We ran r2SCAN+rVV10 on polar orthorhombic (Pca21) Hf0.5Zr0.5O2 with Sc on 12.5% of the cation sites and Mo on 6.25% of the cation sites (stress-free, one quasi-random Hf13Zr13Sc4Mo2O64 cell, uniform polarization reversal through the tetragonal structure) and found that its mean travel of the anions relative to the cations is 0.534 Å and its effective charge of an anion over its travel is -1.94 e.

When wurtzite AlN with 16.7% Ca and 16.7% Zr on the cation sublattice ((0001) film, -3% biaxial strain, Al32Ca8Zr8N48 SQS cell, homogeneous polarization switching via the h-BN-like structure) is calculated with r2SCAN+rVV10, the mean travel of the anions relative to the cations is 1.292 Å and the effective charge of an anion over its travel is -2.92 e.

When polar orthorhombic (Pca21) Hf0.5Zr0.5O2 ((011) film at +3% biaxial strain, one quasi-random Hf16Zr16O64 cell, uniform polarization reversal with the polar and spacer layers swapping roles) is calculated with r2SCAN+rVV10, the mean travel of the anions relative to the cations is 0.502 Å and the effective charge of an anion over its travel is -1.91 e.

When wurtzite GaN with 6.25% Mg and 2.08% W on the cation sublattice (zero pressure, single Ga44Mg3WN48 SQS realization, uniform (no nucleation or domain walls) switching through the layered hexagonal structure) is calculated with r2SCAN+rVV10, the mean travel of the anions relative to the cations is 1.268 Å and the effective charge of an anion over its travel is -2.99 e.